Computed values

## amorphous In-Ga-Zn oxide (In:Ga:Zn = 3:1:2), O atom (bonded to 1 In, 1 Ga and 1 Zn; 2.93 Å from the defect) at an O vacancy (charge 0; the missing O was bonded to 1 In and 3 Zn; nearest metals In at 1.7 Å, Zn at 2.0 Å, Zn at 2.3 Å, Zn at 2.5 Å and Zn at 3.4 Å)
r²SCAN results
remark: such values missed their lab check; a learned potential made the glass; it may ionize in a larger cell
NQCC C_Q for ¹⁷O: 5.58 MHz
quadrupolar asymmetry: 0.57

## B3Ru7 (P6_3mc), r2SCAN-relaxed structure
HSE results
ballistic conductance per unit area across the (0001) plane: 0.564 ×10¹⁵ S/m²
ballistic conductance per unit area across the (10-10) plane: 0.393 ×10¹⁵ S/m²
ballistic conductance per unit area across the (11-20) plane: 0.397 ×10¹⁵ S/m²
ballistic conductance per unit area across the (10-11) plane: 0.537 ×10¹⁵ S/m²

## pristine Mo(110), C atom (in C8H10O2Ru; bonded to 2 H, C and Ru; one of 2 alike) of reacted tricarbonyl(2,3-dimethylbutadiene)ruthenium (split into C8H10O2Ru (on Mo) and CO (on Mo)), at a coverage of 0.89/nm²
RPBE ΔSCF on r²SCAN+rVV10 geometries results
remark: not checked against measurements; other products may be lower
core-level C 1s binding-energy shift (relative to C bonded to 2 H, C and Ru in gaseous Ru(dmbd)(CO)3, after adding the adsorbate-free surface's work function): -1.60 eV

## α-alumina, N_i defect, charge +1, spin 1, about C1 symmetry, nucleus: Al with 5 O at 1.78 to 2.00 Å and 1 N at 1.90 Å, 1.9 Å from the atom with the most spin
PBEsol on HSE06 geometries results
remark: a lower, rearranged state exists; the ground state is unsure; the isotropic part lacks core polarization
a_iso(²⁷Al): 26.2 MHz
²⁷Al dipolar hyperfine coupling b (A_∥ = a_iso + 2b): 4.76 MHz

## gas-phase reaction Al(CH3CH(CH2)CH3)2(N(CH3)2) → Al(CH3CH(CH2)CH3)(CH3CHCH2)(N(CH3)2) + CH3
r²SCAN+rVV10//PBE0-D3(BJ) results
remark: not checked against measurements
ΔH_298K of reaction: 295.7 kJ/mol

## gaseous RuH2Cl, name: chlorodihydridoruthenium
ωB97M-V//ωB97X-D3(BJ) results
remark: a species has a lower, rearranged form
contribution of ruthenium 4d atomic orbitals to the molecular orbital that loses an electron on vertical ionization: 78 %
contribution of chlorine 3p atomic orbitals to the molecular orbital that loses an electron on vertical ionization: 17 %
rms radius of the hole orbital for vertical ionization: 1.4 Å

## layered hexagonal phase of GaN with a gadolinium cation fraction of 33.3%, constrained to stay flat, no applied stress, one SQS realization with cell contents Ga32Gd16N48
r²SCAN+rVV10 results
effective coordination number around Ga: 3.6
mean interatomic distance from Ga to its bonded neighbors: 1.976 Å
effective coordination number around Gd: 4.5
mean interatomic distance from Gd to its bonded neighbors: 2.292 Å
effective coordination number around N: 3.3
mean interatomic distance from N to its bonded neighbors: 2.031 Å

## adsorbed Ge monomer on fully H-capped Si(111) (one H per topmost Si)
r²SCAN+rVV10 results
remark: this method missed its lab check on barriers; it has partly or wholly broken a bond of the surface
adatom migration barrier for hopping in the most favourable direction: 1.061 eV

## the reaction CH2CHCH* + O* → CHCHCH* + OH* on Rh(211)
harmonic transition-state theory on r²SCAN+rVV10//rev-vdW-DF2 results
remark: the same calculation in rev-vdW-DF2 missed its lab check on barriers; the slab's lower magnetic state isn't used
log₁₀(k_1/s⁻¹), forward step, per site with θ = 1 for each adsorbed reactant, T = 200 °C: 2.4
log₁₀(k_1/s⁻¹), forward step, per site with θ = 1 for each adsorbed reactant, T = 300 °C: 4.3
log₁₀(k_1/s⁻¹), forward step, per site with θ = 1 for each adsorbed reactant, T = 400 °C: 5.6
common logarithm of the rate constant of the back reaction in s⁻¹ per site, at 300 °C and unit coverages: -0.3

## single Cu adatom at a close-packed step on Cu(100) with 50% Si in the edge row, at every other site
transition-state theory on RPBE with r²SCAN+rVV10's prefactor results
remark: the same calculation in r2SCAN+rVV10 missed its lab check on barriers; the added element's arrangement is assumed; the prefactor is assumed, and may be tenfold off
interlayer mass-transport rate per path, exchange mechanism, downward, at 25 °C: 21000 s⁻¹
interlayer mass-transport rate per path, exchange mechanism, downward, at 100 °C: 950000 s⁻¹
interlayer mass-transport rate per path, exchange mechanism, downward, at 250 °C: 7.3e+07 s⁻¹
interlayer mass-transport rate per path, exchange mechanism, downward, at 400 °C: 8.2e+08 s⁻¹

## (110) surface of tungsten carrying 0.9 Br per nm² on the terrace, etch step *W + *Br → WBr(g) (the W is an adatom, and takes Br from the terrace), 1.13 nm^2 surface supercell
rev-vdW-DF2//r²SCAN+rVV10 results
remark: not checked against measurements; the open-shell product is less sure
reaction energy with the separated products as the final state: 7.56 eV
reaction energy of the product desorption step: 7.23 eV
E_des of the product from its lowest-energy adsorbed state found: 7.36 eV

## In(H3SiO4)(H2O)5²⁺ (aq), octahedral, singlet, ligand bound by 1 O, protonated at O ×3; ligand, in any protonation state: silicate
ωB97M-V/SMD//B3LYP-D4 with no outer waters results
Wiberg index of the indium–oxygen bond to the ligand: 0.49
lowest Wiberg index between indium and an aqua ligand: 0.30
greatest In–O_w Wiberg index among the water ligands: 0.32

## the Σ29 (520)[001] symmetric tilt grain boundary in fcc Al
r²SCAN results
largest interstitial site radius, taken to the nearest atomic centre rather than the atom's surface: 2.36 Å

## β-silicon nitride, P_Si–B_Si complex, charge +1, spin 1/2, about C1 symmetry, nucleus: N with 1 B at 1.71 Å and 2 Si at 1.82 Å, with the most spin
HSE results
isotropic hyperfine parameter A_iso of ¹⁴N: 31.8 MHz
¹⁴N anisotropic hyperfine constant b (A∥ = a + 2b): 36.3 MHz
¹⁴N nuclear quadrupole coupling constant: 3.20 MHz
η_EFG: 0.12
net spin within the atom's Voronoi cell: 0.730 electrons
integrated s spin density inside the atomic PAW sphere: 0.021 electrons

## GeH4 on fluorinated m-HfO2(001) (7.6 bridging F/nm²), molecular adsorption, coverage 0.95 nm⁻²
r²SCAN+rVV10 results
remark: one of several forms of this termination; the surface is metastable, as it has a lower form
shortest H-Hf bond length between adsorbate and surface: 2.29 Å
largest-magnitude change in Ge-H bond length on adsorption (signed): 0.020 Å

## AlLu (Pbcm), relaxed using the r2SCAN functional, c the shortest axis and b the longest
r²SCAN results
ρ₀λ product along a (constant mean free path approximation): 30.5 ×10⁻¹⁶ Ω m²
ρλ along the b axis at constant λ: 27.9 ×10⁻¹⁶ Ω m²
ρ₀λ product along c (constant mean free path approximation): 15.6 ×10⁻¹⁶ Ω m²
resistivity-mean free path product ρλ in the constant-λ approximation (from the orientationally averaged conductivity): 22.6 ×10⁻¹⁶ Ω m²